Calculated properties

dimerized Si(100) (2×1) carrying 5.1 Br atoms/nm² on former H sites of an adlayer of one H per dimer atom, recoil ejection of Br from the surface, kick along the outward normal to the Br atom, which has 1 Br-Si bond to the surface and is outermost, 1.18 nm² cell at 0 K, one trajectory after a recoil of 4.909 eV
functional: r²SCAN molecular dynamics
rise of the Br (at 16.19 fs): 0.54 Å
rise of the Br (at 33.79 fs): 1.04 Å
rise of the Br (at 53.59 fs): 1.51 Å
rise of the Br (at 79.99 fs): 2.00 Å
rise of the Br (at 117.39 fs): 2.52 Å